Calculated properties

- Co2Fe0.75Hf0.25Al in Fm-3m, #225, randomly substituted solid solution: DFT (r2SCAN) mean sizes of spin moments in atomic spheres (Co) 1.17 μB, mean sizes of spin moments in atomic spheres (Fe) 2.96 μB, mean sizes of spin moments in atomic spheres (Hf) 0.21 μB, mean sizes of spin moments in atomic spheres (Al) 0.07 μB
- HfZrSbP(0001) slab in P6_3mc, #186, top layer half a plane of Sb, then Zr: DFT (r2SCAN) work function 5.21 eV
- quartz (silicon(IV) oxide) in P3_221, #154, (Al_Si–B_Si) defect complex: PBE0 (remark: the host may rearrange around Al_Si–B_Si(+1)) binding energy (positive if they attract) (Al_Si(0) + B_Si(+1) → Al_Si–B_Si(+1)) 1.24 eV
- BaZn(CN2)2 in Pbca, (001) surface, ending in N over C, from the bulk band edges: DFT (r2SCAN) ionization energy 6.21 eV
- Ti3O in P-31c, dilute Mn solute: DFT (r2SCAN) (remark: it replaces Ti; with a chemical potential of -0.14 eV for the replaced atom) heat of solution from its element 1.00 eV
- wurtzite gallium mononitride in P6_3mc, #186, (C_Ga–In_Ga) defect complex: hybrid DFT (HSE06) net spin moment (charge +2) 1 μB, net spin moment (charge +1) 0 μB, net spin moment (charge 0) 1 μB
- YNiIn2(001) slab in Cmcm, #63, top layer In, then YNi: DFT (r2SCAN) tensile surface stress averaged over directions 2.0 N/m
- Ca2NiPtO6(20-1) slab in C2/m, #12, top layer half a plane of Ni, then 2 O: DFT (r2SCAN) tensile surface stress averaged over directions -1.1 N/m
- SrCd2Sb2 in P-3m1, (0001) surface, ending in Cd over Sb, from the bulk band edges: hybrid DFT (HSE06) electron affinity 3.59 eV
- β-Ga2O3 in C2/m, Li on Ga's site next to N on O's site: hybrid DFT (HSE06) (remark: shallow levels aren't counted) lowest stable charge -3 e
- Ca2Ir3O8 in R-3m, (10-11) surface, ending in Ca over 2 O and, on the other side, ending in O over O and 2 Ir: DFT (r2SCAN) mean surface energy 1.43 J/m², mean tensile surface stress averaged over directions 0.7 N/m
- hexagonal La2O3 in P-3m1, F on O's site next to Si on La's site: PBE0 transition level above valence band (+2/0) 4.94 eV